DFT results

We ran r²SCAN on a single yttrium impurity atom in C40 tantalum disilicide and found that its Ta-site substitutional solution enthalpy of Y is 0.31 eV, its ΔH_sol(Y on Ta site) at saturation is 2.24 eV and its change in supercell volume on replacing one tantalum atom with yttrium is 11.5 Å3.
When a single yttrium impurity atom in monoclinic Ta4CN (C2/m, no. 12) is calculated with r²SCAN, the Ta-site substitutional solution enthalpy of Y is 0.38 eV, the ΔH_sol(Y on Ta site) at saturation is 1.59 eV and the change in supercell volume on replacing one tantalum atom with yttrium is 7.1 Å3.